Simulation summary

Task: estimate the SevenNet-0 (machine-learned potential) result for ZrSi₂N₄ (I-42d).
Answer: E_f -1.12 eV atom⁻¹